{"compound": "In3GaTe2Se2", "space_group": "P3m1, trigonal", "system": "(0001) biaxial strain, ε∥ = +3%, ε⊥ = 0", "method": "B3LYP", "remark": "doubtful: the step to a band edge, which was taken from another method's bands, may not hold here", "theoretical smallest direct gap [eV]": 0.263}
{"compound": "AuAlAsI", "space_group": "R3m, rhombohedral", "system": "(0001) biaxial strain, ε∥ = +1.6%, ε⊥ = 0", "method": "DFT-PBE", "theoretical smallest direct gap [eV]": 0.821}
{"compound": "GeSb2SeTe3", "system": "2D sheet, strained +1.2% along both in-plane axes", "method": "DFT-PBEsol", "remark": "doubtful: the gap is so narrow that the bands may be crossed or inverted", "theoretical smallest direct gap [eV]": 0.404}
{"compound": "Sc6InAlN8", "space_group": "P-42m, tetragonal", "method": "rVV10", "theoretical smallest direct gap [eV]": 2.164}
{"compound": "Si3H", "system": "2D sheet, strained +1% along both in-plane axes", "method": "DFT-HSE06", "theoretical smallest direct gap [eV]": 2.049}
{"compound": "GeSi7", "space_group": "P-43m, cubic", "system": "+2% strain applied along the [111] axis", "method": "HSE06@PBE", "theoretical smallest direct gap [eV]": 0.895}
{"compound": "SnSi5C6", "space_group": "P3m1, trigonal", "system": "-1% strain applied along the [1-100] axis", "method": "HSE06@PBE", "theoretical smallest direct gap [eV]": 3.351}
{"compound": "HfSnS4", "space_group": "P-3m1, trigonal", "system": "+2.4% (0001) biaxial strain", "method": "PW91", "theoretical smallest direct gap [eV]": 1.676}
{"compound": "rhombohedral germanium monotelluride", "method": "DFT (LDA)", "theoretical smallest direct gap [eV]": 0.440}
{"compound": "Y2ScAlO6", "space_group": "P-6m2, hexagonal", "method": "DFT-r2SCAN", "theoretical smallest direct gap [eV]": 3.635}
{"compound": "ZnTe", "space_group": "F-43m", "method": "DFT-HSE06", "theoretical smallest direct gap [eV]": 2.005, "experiment": "band gap = 2.2 eV (sphalerite)"}
{"compound": "PbGeSSe", "space_group": "R3m, rhombohedral", "method": "DFT-PBEsol", "theoretical smallest direct gap [eV]": 0.177}
{"compound": "γ-tin(IV) nitride", "method": "DFT-r2SCAN", "theoretical smallest direct gap [eV]": 0.933, "experiment": "band gap = 1.55 eV (γ, spinel)"}
{"compound": "Y3ScIn2N6", "space_group": "Pmmm, orthorhombic", "system": "+1% (001) biaxial strain", "method": "DFT-PBEsol", "theoretical smallest direct gap [eV]": 0.332}
{"compound": "NaHF2", "space_group": "R-3m", "method": "r2SCANh", "theoretical smallest direct gap [eV]": 8.798}
{"compound": "Li2AgAl3O6", "space_group": "C2/m, monoclinic", "system": "-2.4% (001) biaxial strain", "method": "PBE0@PBE", "theoretical smallest direct gap [eV]": 5.573}